PbMgLi₂ [F-43m] was studied in r²SCAN, where its net magnetic moment μ equals 0.00 μ_B/atom.